DFT results

formula  symmetry  case  theory  remark  result
single titanium adatom on suspended monolayer GaS without defects  -  -  rev-vdW-DF2 on r2SCAN+rVV10 geometries  not checked against measurements; the highest hop lies on one face, not in the crossing; a lower state that displaces an atom of the sheet isn't counted  barrier to pass through the sheet from its deepest site 1.12 eV
cubic carbon (C)  Fd-3m  cleavage along the (100) plane  r²SCAN  this method missed its lab check; leaves out plastic flow and lattice trapping  Griffith mode-I fracture toughness (lowest over the crack front's directions) 3.46 MPa m^0.5; Griffith mode-I fracture toughness (highest over the crack front's directions) 3.48 MPa m^0.5
a-SiO2 slab with 4.1 surface OH per nm²  -  reaction O-[C3H9Si]* + Ru(acac)3 → O-Ru(acac)2* + [C3H9Si]acac (Ru(acac)3 = tris(acetylacetonato)ruthenium) at a full inhibitor layer of (dimethylamino)trimethylsilane (bound by SiMe3(NMe2) + H* → SiC3H9* + C2H7N; 2.8 per nm²), lateral cell area 1.45 nm², under 10 Pa of gas  transition-state theory on HSE06-D3(BJ)//r2SCAN+rVV10  not checked against measurements; crowded by its periodic images; from a constrained structure, not a true saddle; one patch of a glass that a learned potential made; the final products' energy is unknown; the slab has a lower form; with estimated vibrations  log10 of the net rate per site in s⁻¹, ignoring competing reactions (150 °C) -48.7; log10 of the net rate per site in s⁻¹, ignoring competing reactions (250 °C) -40.4; log10 of the net rate per site in s⁻¹, ignoring competing reactions (350 °C) -34.7
trigonal ditantalum nitride (Ta2N)  P-31m  vacancy-mediated migration of Au, substitutional on the Ta site, paired with a Ta vacancy, chemical potentials limited by the elemental phases or spontaneous vacancy formation, competing compounds neglected  optB86b-vdW on r2SCAN geometries  the same calculation in r2SCAN missed its lab check; diffusion in real samples may be far faster  activation energy of diffusion with equilibrium vacancies (Ta-rich) 5.98 eV; activation energy of diffusion with equilibrium vacancies (N-rich) 4.43 eV
N at the coincidence interface of Rh(111) with N-terminated TiN(111)  -  substituting on the most compressed Rh site, one solute atom per 1.00 nm², matched at 16:13 surface cells, rotated by 13.9°, TiN strained by -0.4% and -0.4%  r²SCAN  not checked against measurements; an idealized interface, with no sites tried inside the TiN; the solute relaxes over 1 Å off that site  segregation energy from an interstitial site in bulk Rh (negative if bound) 0.02 eV
tetragonal dihafnium silicide (Hf2Si)  I4/mcm  V_{Hf} center  r²SCAN  not checked against measurements  migration volume (along c) 2.3 Å³; Vineyard attempt frequency (along c) 7.8 THz; magnitude of the saddle's imaginary frequency (along c) 2.5 THz
single adsorbed Ru atom on Ru(0001) surface-alloyed with Pt to 25% of the top layer  -  -  RPBE  not checked against measurements; the added element's arrangement is assumed  hopping diffusion barrier in the easiest direction 1.003 eV
F on O's site in amorphous InGaZnO4  -  at an O site originally bonded to In at 2.05 Å, In at 2.06 Å, In at 2.12 Å, Fermi level at the conduction band minimum, against ½F2 and ½O2  HISS  a learned potential made the glass; not checked against measurements; one site in one model; includes a lasting rearrangement of the glass  formation energy (charge -1) 1.54 eV
unsupported (001) nanosheet comprising 6 cationic layers of orthorhombic Pca21-ZrO2  -  [001] polar axis, 1×2 in-plane cell, 1 F⁻ per 53 Å² cell added to the positive side, each paired with one F replacing O on the negative side  r2SCAN+rVV10  not checked against measurements  mean bond length of F bound to 2 cations (at the polarization's negative face) 2.18 Å; mean Bader charge of F bound to 2 cations (at the polarization's negative face) -0.78 e; mean bond length of O bound to 2 cations (at the polarization's negative face) 1.97 Å; mean Bader charge of O bound to 2 cations (at the polarization's negative face) -1.23 e; mean bond length of O bound to 3 cations (at the polarization's negative face) 2.14 Å; mean Bader charge of O bound to 3 cations (at the polarization's negative face) -1.35 e
free pair of neutral carbon and antimony atoms  -  best candidate found for the electronic ground state  scalar-relativistic r2SCAN  -  highest occupied orbital energy (0.2 Å apart) -3.35 eV; highest occupied orbital energy (0.25 Å apart) -3.88 eV; highest occupied orbital energy (0.3 Å apart) -3.64 eV; highest occupied orbital energy (0.35 Å apart) -2.80 eV; highest occupied orbital energy (0.4 Å apart) -1.37 eV; highest occupied orbital energy (0.45 Å apart) -2.94 eV
Sn(OH)2F–OSn(OH)3 in an aqueous environment  -  starting species, no attack yet on the dash-marked bond  ωB97M-V/SMD//B3LYP-D4  -  Sn-O Wiberg bond order (bond to the leaving group) 0.71; intrinsic atomic orbital charge on the central Sn 2.08 e; intrinsic atomic orbital charge on the leaving O -1.02 e; HOMO energy -11.564 eV; LUMO energy (may be a diffuse state) -0.750 eV
Si2N2O  Cmc21  N on O's site, charge 0, spin 1/2, about Cs symmetry, nucleus: O with 2 Si at 1.62 Å, 5.19 Å from the atom with the most spin, mean of 2 alike  r2SCAN on HSE06 geometries  in a test radical the isotropic part was over 25% off the all-electron value  isotropic ¹⁷O hyperfine coupling a -3.21 MHz; axial ¹⁷O hyperfine coupling b (A∥ = a + 2b) -0.55 MHz
CaF2-type PtAl2(110) with a single adsorbed F atom per supercell  -  cell cross-section parallel to the surface: 148 Å²  r2SCAN + Boltzmann transport  this method missed its lab check on pure metals  diffuseness 1 - p of electron scattering (share of drift momentum lost, 0 if specular) 0.459; added resistivity times thickness per surface of a thick film (averaged over current directions) 6.67 μΩ cm nm; added resistivity times thickness per surface of a thick film (current along [1-10]) 5.71 μΩ cm nm; added resistivity times thickness per surface of a thick film (current along [001]) 7.63 μΩ cm nm; diffuse-scattering cross-section per defect 14.0 Å²; rise in resistivity times thickness over the clean surface's, scaled to one defect per nm² 2.04 μΩ cm nm
bare (-111) surface of monoclinic HfO2  -  surface Hf atom (bonded to 6 O, and to C of the adsorbate; 1.4 Å below the adsorbate-free surface's top heavy atom) beside intact adsorbed acetylacetone (enol), adsorbed at a surface density of 0.76 × 10¹⁴ per cm²  HSE06 ΔSCF on r2SCAN+rVV10 geometries  its lab check passed, but had no case like this; its calibration, in a metal, may not carry over; at best metastable, as a reacted form is lower; less sure for a transition metal in a compound  core-level Hf 4f7/2 binding energy (from the vacuum level of the adsorbate-free surface, calibrated to one measured line) 21.56 eV
gaseous PhPO3H2  -  name: phenylphosphonic acid  PBE0-D3(BJ)//ωB97X-D3(BJ)  not checked against measurements  adiabatic ionization energy 9.17 eV
S-doped Mo(110) (one substitutional dopant, site 2.1 Å below the surface)  -  -  r2SCAN+rVV10 on rescaled rev-vdW-DF2 geometries  the same calculation in rev-vdW-DF2 missed its lab check on pure metals  substitution energy (S taken from gaseous H2S minus H2, Mo returned to solid Mo) 1.49 eV; segregation energy (from the like site 4.4 Å deep, negative if this site is favored) 0.14 eV
freestanding (0001)-oriented film of wurtzite AlN (P63mc, 6 cation layers thick)  -  (2×2) cell, OH⁻(ads) on the (+) face, H⁺(ads) on the (−) face, 3 of each per 33 Å²  PBEsol on r2SCAN+rVV10 geometries  not checked against measurements; sensitive to the arrangement of H  vacuum level at the polarization's positive face minus that at its negative face 1.56 eV
oxygen vacancy near the a-Al2O3/a-InGa3Zn2O8 interface  -  5.1 Å into the amorphous Al2O3 from interface 2, total charge 0, reaction: the O vacancy + H2 → 2 H on its cations  r²SCAN  one path at one site in one model; the reactants have a lower arrangement; not checked against measurements  energy of the initial state relative to the neutral site alone and H2 in the gas 0.57 eV
intermediate in the gas-phase ligand metathesis WOCl4 + AlH(CH3)2 → WH(O)Cl3 + Al(CH3)2Cl  -  singlet spin state, old bonds retained alongside the new  ωB97X-V  -  W-Al distance (additional bond between the two reactants) 3.18 Å; W-Al Mayer bond order (additional bond between the two reactants) 0.13; total Hirshfeld charge on the first reactant's atoms -0.08 e
tetragonal titanium trialuminide (Al3Ti)  I4/mmm  (211)-oriented surface, outer planes as cut: Al/Al/Al/Ti at depths of 0.0/0.4/0.8/1.3 Å, axes: 3.8 × 3.8 × 8.6 Å  RPBE//rev-vdW-DF2  not checked against measurements  work function 4.15 eV
Zn/V co-substituted wurtzite AlN with cation-site fractions of 33.3% Zn and 16.7% V  -  relaxed lattice parameters and positions (zero stress), one Al24Zn16V8N48 SQS, no configurational averaging  HSE  -  static permittivity perpendicular to c (at fixed strain) 11.90; static permittivity along c (at fixed strain) 14.48
near-interface oxygen vacancy at SiO2/4H-SiC(11-20)  -  d = 3.0 Å from interface 2 into a-SiO2, local coordination 2 × Si  HSE  one site in one model; this method missed its lab check  effective correlation energy U (charge +1) -1.19 eV
AlAs  F-43m  Ga on Al's site at the intrinsic stacking fault on (111), charge 0  PBEsol on r2SCAN geometries  not checked against measurements  segregation energy (on the site nearest the fault plane, negative if bound) 0.010 eV; segregation energy (on the lowest site near the fault, negative if bound) 0.002 eV
α-alumina  R-3c  Gd_{Al} center, direction-averaged, at a neutral defect density of 1e20 cm^-3  PBEsol (partly with r2SCAN force constants) + T-matrix and Boltzmann transport  the same calculation in r2SCAN missed its lab check; may not be converged in the phonon mesh  lattice thermal conductivity at 200 K 35.0 W/(m K); lattice thermal conductivity at 400 K 18.3 W/(m K); lattice thermal conductivity at 600 K 12.9 W/(m K)
adsorbate-free Ru(0001) against model SiOCH (methylated a-SiO2, 2.8 Si-bound CH3 and 1.4 OH per square nanometre)  -  initial uptake of bis(cyclopentadienyl)ruthenium after the inhibitor aniline (100 Pa; a full layer wherever it stays), partial pressure of the precursor: 10 Pa  transition-state theory on optB88-vdW//r2SCAN+rVV10 (no better than guessing on published processes)  r2SCAN+rVV10 missed its lab check on sticking probabilities; first steps on ideal surfaces, not a film's selectivity; one patch of a glass that a learned potential made; the slab may have a lower form; this approach missed its lab check on selectivity; uptake on Ru(0001) may be too high; uptake on SiOCH is rough  log10 of the uptake rate on Ru(0001) over that on SiOCH (150 °C) 19.0; log10 of the uptake rate on Ru(0001) over that on SiOCH (250 °C) 14.9; log10 of the uptake rate on Ru(0001) over that on SiOCH (350 °C) 12.1
amorphous In-Ga-Zn oxide (In:Ga:Zn = 5:1:6)  -  defect-free, quenched sample 1  r2SCAN ΔSCF  such values missed their lab check; a learned potential made the glass  change in the mean binding-energy difference O 1s less In 3d (relative to crystalline In2O3) 0.01 eV; change in the mean binding-energy difference O 1s less Ga 2p (relative to crystalline β-Ga2O3) -0.52 eV; change in the mean binding-energy difference O 1s less Zn 2p (relative to crystalline ZnO) -0.48 eV
polar Pca2₁ Hf0.5Zr0.5O2 containing Al on 18.8% of cation sites together with compensating O-site vacancies on 4.69% of O sites  -  0 GPa, Hf13Zr13Al6O61 quasirandom supercell, single configuration, single domain, 1-axis on the long axis, 3-axis on the polarization vector as defined from cubic fluorite  GGA-PBEsol  not checked against measurements  piezoelectric constant d33 -4.4 pm/V; piezoelectric constant d31 -0.6 pm/V; piezoelectric constant d32 -1.2 pm/V; piezoelectric constant d15 -0.9 pm/V; piezoelectric constant d24 6.3 pm/V; piezoelectric constant d33,f of a clamped film (along c) -4.94 pm/V
first transition state for cleavage of the Si–N bond in the SiCN cluster model Si(CH3)3-NHSiH3 by OH⁻ in aqueous solution  -  3 further explicit waters, etchant at 1 mol/L, associative path; at this point: Si-O forms  B3LYP-D4/C-PCM  -  Si-N distance (bond to the leaving group) 1.870 Å; magnitude of the imaginary frequency 96 cm-1; Si-O distance (forming bond) 2.245 Å; angle between the forming bond and the bond to the leaving group 175 degrees
W (110), bare  -  reaction LaCp3 → C15H14La* + H* (by C-H scission; LaCp3 = tris(cyclopentadienyl)lanthanum), lateral cell area 1.13 nm², under 10 Pa of gas  transition-state theory on r2SCAN+rVV10  this method missed its lab check on sticking probabilities; crowded by its periodic images  log10 of the reverse rate constant in s⁻¹ (250 °C) 1.0; log10 of the reaction probability per collision (250 °C) 0.0
cubic iridium (Ir)  Fm-3m  vacancy-mediated migration of Fe, occupying the Ir lattice site, associated with a missing Ir atom  r²SCAN  this method missed its lab check on differences between solutes  activation energy of diffusion with equilibrium vacancies 4.12 eV; activation energy of diffusion at a fixed vacancy concentration 2.46 eV
silicon (Si)  -  Zn_{Si}-Sb_{Si}, charge 0, spin 1/2, about Cs symmetry, nucleus: Si with 4 Si at 2.35 to 2.36 Å, 3.79 Å from the atom with the most spin, mean of 2 alike, the lower in isotropic coupling's size of 2 such  PBEsol on HSE06 geometries  probably depends on the cell's size; the isotropic part lacks core polarization  isotropic ²⁹Si hyperfine coupling a -3.99 MHz; axial ²⁹Si hyperfine coupling b (A∥ = a + 2b) -1.99 MHz
gaseous dioxane  -  name: 1,4-dioxane  r2SCAN-D4//ωB97X-D3(BJ)  -  adiabatic ionization energy 8.50 eV